Simulation summary

r²SCAN+rVV10 gives the etch step H(g) → H (on the site's neighbour Si), with none of the surface's bonds parted (the first reaction of H• near the Ge-Si back bond of (*Si)GeH2(OH)) on Si(111):H (1 H per top Si) (periodic slab with a lateral area of 1.15 nm²) a ZPE correction to the reactant adsorption energy of 0.02 eV and a zero-point vibrational energy (ZPVE) contribution to the reaction energy from isolated reactants to product of 0.15 eV.